First-principles data

According to r2SCAN + T-matrix and Boltzmann transport, a vacancy on O's site in ZnInGaO4 (space group R3m) (ordered model, (1 Ga + 3 In)-coordinated O site, charge +2, no free-carrier scattering, 1e20 defects/cm³) (remark: this method missed its lab check on dopants that give free carriers; the defect's scattering is probably a little low; the real, disordered material conducts heat much less well; a lower structure may have been missed; this charge state may not be the stable one) has an in-plane (⊥ c) lattice thermal conductivity at 300 K of 22.5 W m⁻¹ K⁻¹ and a c-axis lattice thermal conductivity κ$_L$ at 300 K of 17.0 W m⁻¹ K⁻¹. According to rev-vdW-DF2, the band of the antisymmetric Hf-Cl stretch of Cl bonded to Hf (mixed with the torsion of OH bonded to Si; one mode per cell) at the reacting site before the step O-HfCl3* + N2H4 → O-HfCl2(NHNH2)* + HCl (earlier: HfCl4 binds at O-H and loses Cl as HCl) on α-cristobalite SiO2(101) with 4.9 single silanols per nm² (1.6 nm² cell) has an average length of the stretching bonds of 2.375 Å.